{"compound": "clean (110) surface of GaAs", "system": "neutral Ge atom on Ga's site, cell cross-section 1.35 nm² parallel to the surface", "method": "r2SCAN+rVV10", "Bader charge of the Ge atom (in the top atomic layer) [e]": 0.37, "Bader charge of the Ge atom (in the second atomic layer) [e]": 0.49, "Bader charge of the Ge atom (in the third atomic layer) [e]": 0.49, "Bader charge of the Ge atom (in the fourth atomic layer) [e]": 0.51, "Bader charge of the Ge atom (in the sixth atomic layer) [e]": 0.47}